Simulation summary

## Mn2Fe9Co (P-6m2)
MEAM (force field) results
c44: 39.38 GPa
ν_H: 0.375
polycrystalline P-wave velocity: 5.449 km/s
polycrystalline transverse sound velocity: 2.435 km/s
Debye characteristic temperature from elastic data: 359.3 K